DFT results

Q: What does PBE give for In1 N2 Sc1 [P3m1, #156]?
A: The G_VRH is 48.12 GPa, the isotropic Young's modulus in the Voigt–Reuss–Hill (VRH) scheme is 128.4 GPa, the C11 is 211.9 GPa, the C12 is 109.7 GPa and the C13 is 93.96 GPa.